Simulation summary

| formula | case | functional | remark | activation barrier for diffusion [eV] |
|---|---|---|---|---|
| additional N atom in a-W<sub>2</sub>C | single cell, highest saddle along the lowest-barrier percolating path, neighbours W at 1.88, 1.96, 2.15, 2.16 Å, no ZPE | DFT (r2SCAN) | not checked against measurements; a most stable site has a host atom moved to another place, and a lower one may have been missed; the chain of hops may not join up in DFT; for H in metallic glasses such barriers are mostly above the measured ones; a learned potential made the glass | 2.28 |
| additional C atom in a-Ru<sub>72</sub>B<sub>28</sub> | mean over sampled cells, zero-point vibrations neglected | DFT (r2SCAN) | not checked against measurements; a site's energy may be too low, if the glass itself settled; a most stable site has a host atom moved to another place, and a lower one may have been missed; for H in metallic glasses such barriers are mostly above the measured ones; a learned potential made the glass | 1.71 |
| additional O atom in a-Ta<sub>50</sub>N<sub>32</sub>O<sub>18</sub> | single cell, highest saddle along the lowest-barrier percolating path, neighbours Ta at 1.93, 1.97, 2.30, 2.41 Å, no ZPE | PBEsol on rescaled r2SCAN geometries | not checked against measurements; the glass itself settled at a site, which makes this unsure; a most stable site has a host atom moved to another place, and a lower one may have been missed; the chain of hops may not join up in DFT; exchange with the host's own atoms wasn't searched, and may be easier; for H in metallic glasses such barriers are mostly above the measured ones; a learned potential made the glass | 1.99 |
| additional C atom in a-MoN | in one cell, at the highest saddle of the easiest endless path, with nearby atoms N 1.95, N 1.97, Mo 2.01, Mo 2.10, Mo 2.15 Å away, without zero-point energy | PBEsol on rescaled r2SCAN geometries | not checked against measurements; a most stable site has a host atom moved to another place, and a lower one may have been missed; for H in metallic glasses such barriers are mostly above the measured ones; a learned potential made the glass | 3.27 |
| an extra C atom in amorphous Ta2N | mean over cells, without zero-point energy | DFT (r2SCAN) | not checked against measurements; a most stable site has a host atom moved to another place, and a lower one may have been missed; an unconverged hop may be higher; for H in metallic glasses such barriers are mostly above the measured ones; a learned potential made the glass | 2.74 |